Calculations on a Ga vacancy with added 3 H near the interface of pseudomorphic Al0.25Ga0.75N on GaN(0001) (4.2 Å into the Al0.25Ga0.75N from interface 1, the Ga face, (0001), of GaN against Al0.25Ga0.75N) with r²SCAN (remark: one site in one model; shallow levels aren't counted) yield an energetically favoured charge state with EF at the top of the GaN valence band of 1 e and a q (EF at GaN CBM) of 0.00 e.
Calculations on an Al vacancy near the pseudomorphic Al0.5Ga0.5N/GaN(0001) interface (d = 1.0 Å into Al0.5Ga0.5N from interface 2, (000-1) N-face of GaN abutting Al0.5Ga0.5N, NN: 4 N) with r²SCAN (remark: one site in one model; shallow levels aren't counted; the defect moves or rebonds away from this site) yield an energetically favoured charge state with EF at the top of the GaN valence band of 3 e and a q (EF at GaN CBM) of -3 e.
Calculations on a threefold-coordinated N with a dangling bond (bonded to three Ga) near the Si3N4/GaN(1-100) interface (1.1 Å deep in GaN, measured from interface 2) with HSE06 (remark: one site in one model; shallow levels aren't counted) yield an energetically favoured charge state with EF at the top of the GaN valence band of 0.00 e and a q (EF at GaN CBM) of -1 e.
Calculations on an O vacancy near the interface of Al2SiO5 on GaN(0001) (3.3 Å into the amorphous Al2SiO5 from interface 1, the Ga face, (0001), of GaN against Al2SiO5, at a site bonded to 2 Al + 1 Si) with TASK (remark: one site in one model; shallow levels aren't counted; includes a wider rearrangement of the stack; a lower structure may be missing) yield an energetically favoured charge state with EF at the top of the GaN valence band of 2 e and a q (EF at GaN CBM) of 0.00 e.
Calculations on O_i near the SiO2/GaN interfaces (polar faces of GaN) (5.1 Å into the GaN from interface 2, the N face, (000-1), of GaN against SiO2, bonded to 4 Ga at charge +2, bonded to 3 Ga at charge -2) with HSE06 (remark: one site in one model; shallow levels aren't counted; includes a wider rearrangement of the stack; the defect moves or rebonds away from this site) yield an energetically favoured charge state with EF at the top of the GaN valence band of 2 e and a q (EF at GaN CBM) of -2 e.
With TASK, we obtain for a near-interface H interstitial at HfO2 on GaN(0001) (1.2 Å into the GaN from interface 1, the Ga face, (0001), of GaN against HfO2, bonded to 1 N at charge +1, bonded to 1 Ga + 1 Hf at charge -1) (remark: one site in one model; shallow levels aren't counted; its depth differs with its charge) an energetically favoured charge state with EF at the top of the GaN valence band of 1 e and a q (EF at GaN CBM) of -1 e.